Simulation summary

saddle point for acidic hydrolysis of the Hf-O bond in Hf(OH)3-OHf(OH)3, a cluster model of HfO2, by H3O⁺ in water, 2 further explicit waters, etchant at 1 mol/L, hydrolysis; at this point: Hf-O breaks
functional: B3LYP-D4/C-PCM
Hf-O distance (bond to the leaving group): 3.080 Å
magnitude of the imaginary frequency: 104 cm-1

third intermediate in the aqueous cleavage of the Hf-O bond of Hf(OSiH3)2(OH)-OSiH3 (a cluster model of a silicate of Hf) by HF2⁻, 3 further explicit waters, etchant at 1 mol/L, a path on which the metal first binds the new group; at this point: with the bond whole and a new group other than water on the metal
functional: B3LYP-D4/C-PCM
Hf-O distance (bond to the leaving group): 2.310 Å

the gas-phase reaction Hf(CH3O)3Cp + cyclo[NHSiH2NHSiH2] → Hf(NHSiH2NHSiH2OCH3)(CH3O)2Cp, second reactant: a molecular model of a silazane ring of two Si; surface modeled: silicon nitride
functional: ωB97X-D3(BJ)
Hf-O distance (reacting bond in the first reactant): 1.94 Å
Hf-O Mayer bond order (reacting bond in the first reactant): 1.02
Hirshfeld charge on the Hf in the first reactant: 0.73 e

first intermediate species in the mechanism by which HF2⁻ splits the Hf–O linkage of Hf(OH)3–OHf(OH)3 (a molecular cluster model of HfO2) in water, 6 further explicit waters, etchant at 1 mol/L, a path on which the metal first binds the new group; at this point: with the bond whole and a new group other than water on the metal
functional: B3LYP-D4/C-PCM
Hf-O distance (bond to the leaving group): 2.166 Å
Hf-F distance (new bond): 2.026 Å
angle between the new bond and the bond to the leaving group: 93 degrees